## w-AlN:La with La at 33.3% of cation sites, (0001) film at 0% biaxial strain, one quasi-random Al32La16N48 cell
r²SCAN results
remark: not checked against measurements
a-axis lattice constant: 3.386 Å
lattice constant c: 5.410 Å

## rutile TiO2 with 2 Sc_Ti and 2 Li_i per 8-f.u. cell, lowest arrangement found, stress-free, space group C2, the ideal rutile cell's axes a ≤ b
GGA-PBEsol results
remark: not checked against measurements
a-axis lattice constant: 4.728 Å
b lattice parameter: 4.815 Å
lattice parameter c: 2.982 Å
volume per formula unit: 33.89 Å^3
largest deviation of α, β or γ from 90°: 3.3 degrees

## (Mg, Ta)-codoped GaN in the rocksalt structure (25% and 12.5% of cation sites, respectively), stress-free, one quasi-random Ga30Mg12Ta6N48 cell
r²SCAN results
remark: not checked against measurements
a-axis lattice constant: 4.288 Å

## rutile-type TiO2 with 1 Al on the Ti sublattice and 1 Cl on the O sublattice per 8-formula-unit cell, lowest arrangement found, stress-free, space group Cm, the ideal rutile cell's axes a ≤ b
LDA results
remark: not checked against measurements
a-axis lattice constant: 4.612 Å
b lattice parameter: 4.612 Å
lattice parameter c: 2.941 Å
volume per formula unit: 31.23 Å^3
largest deviation of α, β or γ from 90°: 3.2 degrees

## gallium- and antimony-doped TiO2 anatase (4 Ga and 4 Sb in place of titanium in 8 formula units), lowest arrangement found, stress-free, space group P2/c, the ideal anatase cell's axes a ≤ b
LDA results
remark: not checked against measurements
a-axis lattice constant: 3.859 Å
b lattice parameter: 3.859 Å
lattice parameter c: 9.593 Å
volume per formula unit: 35.72 Å^3
largest deviation of α, β or γ from 90°: 0.1 degrees

## ZrCuGa (P63/mmc)
GGA-PBEsol results
remark: the lattice has imaginary phonons at 295 K in one or more functionals
cell parameter a: 4.1883 Å
lattice parameter c: 6.3548 Å

## CsCl-type TiBe
RPBE results
cell parameter a: 2.957 Å
lab value: a = 2.94 Å (B2, CsCl type, metastable phase, approximate stoichiometry)

## ScRu2 (P63/mmc)
r²SCAN results
cell parameter a: 5.0948 Å
lattice parameter c: 8.611 Å
lab value: a = 5.195, c = 8.525 Å (MgZn2 type (C14))